{"formula": "AgCu2Al", "sg": "P4/mmm", "xc": "PBEsol", "density of electronic states g(E) within roughly 0.2 eV on either side of the Fermi level [states/eV per atom]": 0.284, "average vF [10⁵ m/s]": 10.67, "G_Hill [GPa]": 41.14, "Hill Young's modulus EH [GPa]": 112.4, "single-crystal elastic constant C11 [GPa]": 184.4, "single-crystal elastic constant C12 [GPa]": 95.32}
{"formula": "infinite-layer barium cuprate", "xc": "PBEsol+D4", "density of electronic states g(E) within roughly 0.2 eV on either side of the Fermi level [states/eV per atom]": 0.201, "average vF [10⁵ m/s]": 6.168}
{"formula": "MgLaCd2", "sg": "R-3m", "case": "at the lattice parameters of MgLaAg2", "xc": "HSE06", "density of electronic states g(E) within roughly 0.2 eV on either side of the Fermi level [states/eV per atom]": 0.463, "average vF [10⁵ m/s]": 6.692}
{"formula": "PbGe", "sg": "Cm", "case": "at a pressure of 3 GPa", "xc": "HSE06", "density of electronic states g(E) within roughly 0.2 eV on either side of the Fermi level [states/eV per atom]": 0.147}